Computed values

ScPdZn (Pnma) | r2SCAN, quasi-harmonic to first order | αV/3 at 300 K (r2SCAN) 13.4 ppm/K | average linear thermal expansion coefficient from 300 to 1000 K calculated with r2SCAN 14.0 ppm/K | Grüneisen γ (300 K, r²SCAN) 1.76 | constant-volume thermal pressure coefficient at 300 K from the r2SCAN functional 4.11 MPa/K
rock-salt BaTe (Fm-3m) | r2SCAN's bands fitted to HSE06's (with spin-orbit coupling) | HSE06+SOC band gap of the bands used 2.04 eV
ordered In0.875Ga0.125P (F-43m) | hybrid DFT (HSE06) | calculated bandgap energy 1.41 eV
C15 YFe2 (Fd-3m) | DFT (r2SCAN) | average volume per atom 16.6 Å^3/atom
Mn2VO5 (C2/c) | r2SCAN, at 300 K with vibrations | V(300 K) from r2SCAN with phonon contributions 12.28 Å^3/atom
orthorhombic CrVO4, temperature: 300 | hybrid DFT (HSE06) | proportion of heat-carrying phonon scattering due to 4-phonon interactions at 300 K (Peierls-Boltzmann equation, HSE06 hybrid functional) 3.2 % | phonon mean free path at which the normalized cumulative κL reaches 0.5 (BTE with HSE06, T = 300 K) 74.8 nm
wolframite-type ScTaO4 | hybrid DFT (HSE06) | calculated minimum direct band gap 5.81 eV
A15 Ta3Au (Pm-3n), (321) surface | DFT (r2SCAN) | surface energy per unit area 2.54 J/m2
TiCr2 (Fd-3m) | r2SCAN with the coupling to phonons | γ (r2SCAN, with SOC correction if any) 4.04 mJ/(mol K²)
langasite-type Ba3Ga3TaSi2O14 | r2SCAN, from the elastic constants | polycrystalline longitudinal sound velocity 5.51 km s⁻¹ | polycrystalline shear wave velocity vs 2.99 km s⁻¹ | Debye temperature (TD) derived from the elastic tensor 408 K
Li5Cu2Ni3O10 (P-1) | DFT (r2SCAN) | K0 137 GPa
Sc3IrAl3Si2(11-20) (P-62m) | DFT (PBEsol) | surface energy per unit area 1.66 J/m2
BaAsF (Cmcm) | hybrid DFT (HSE06) | calculated bandgap energy 0.00 eV
In2Ti2O7 (C2/m) | r2SCANh, of the electrons alone, at long wavelengths | double refraction 0.085 | index of refraction (n) 1.993
Y4GaN3 (P6_3/mmc) | DFT (r2SCAN) | theoretical density 5.64 g/cm³ | E_hull (compound itself excluded from the hull) 83 meV/atom | E_coh 5.79 eV atom⁻¹ | DOS at EF 0.22 per eV per atom
BaPbSi2O6 (Cmcm) | DFT (r2SCAN) (remark: without LO-TO splitting) | ω_max(Γ) 1115 cm^-1
Tb3P2S (Immm) | r2SCAN with the coupling to phonons | γ (r2SCAN, with SOC correction if any) 3.99 mJ/(mol K²)
Tm5Y11O24 (P1) | DFT (r2SCAN) | elastic shear modulus 69 GPa | Young's modulus of elasticity 179 GPa
ordered Hg0.5Cd0.5Se0.5S0.5 (I2_12_12_1) | DFT (r2SCAN) | theoretical density 6.43 g/cm³ | E_hull (compound itself excluded from the hull) 33 meV/atom | E_coh 2.26 eV atom⁻¹
Sc6TeO12 (R-3) | DFT (r2SCAN) (remark: without LO-TO splitting) | ω_max(Γ) 755 cm^-1
rock-salt YSb | DFT (r2SCAN) | elastic shear modulus 40.4 GPa | Young's modulus of elasticity 100 GPa
ZnAl2GeN4 (I-42m) | DFT (r2SCAN) | electronic part of the relative permittivity at the r²SCAN level 4.87
Rb2Sb3Te6(11-2) (C2/m) | r2SCAN+rVV10 (remark: perhaps lowered by a distortion) | surface energy per unit area 0.29 J/m2
Al2TcCl6 (Fm-3m) | time-dependent r2SCAN | main EELS peak energy (TDDFT) 21.7 eV
ScOsGe (P-62m) | r2SCAN, with independent particles | film extinction coefficient at 365 nm 3.01 | film RI at 365 nm 3.67
Tm3Fe2Ge3 (Cmcm) | DFT (r2SCAN) (remark: 4f moments left out) | site magnetic moment (max.) 2.55 μB | magnetization 0.00 T | modulus of the electron spin polarization P(EF) 0.00 % | energy of the lowest non-ferromagnetic order relative to the ferromagnetic state -57 meV per magnetic atom
Sc2GeSe (R-3m) | hybrid DFT (HSE06) | phonon mean free path at which the normalized cumulative κL reaches 0.5 (BTE with HSE06, T = 300 K) 21.7 nm | proportion of heat-carrying phonon scattering due to 4-phonon interactions at 300 K (Peierls-Boltzmann equation, HSE06 hybrid functional) 8.8 %
Ba2ThO4 (Pbam), (111) surface | DFT (r2SCAN) | surface energy per unit area 0.76 J/m2
Ti4Fe (I4/m) | r2SCAN+rVV10, for the best-conducting or the mean polarisation (remark: above a zero of ε1 at 1.14 eV that is too damped to count) | lowest plasmon resonance energy (max-conductivity or avg. polarization) 9.56 eV
SrPtSi (P-6m2) | DFT (r2SCAN) | elastic shear modulus 26 GPa | Young's modulus of elasticity 72 GPa
ZnGa4As4S (R3m), carriers: electrons | hybrid DFT (HSE06) | minimum vertical separation between the two lowest conduction bands near the CBM (HSE06, up to 5 eV) 0.14 eV
Ti2InN MAX phase, spin-orbit: if heavy | phonons alone in r2SCAN, at 300 K | r2SCAN electron-phonon resistivity at 300 K, SOC-corrected where applicable 33.76 μΩ-cm | electronic mean free path ℓ at T = 300 K from r²SCAN, with any spin–orbit coupling correction included 6.5 nm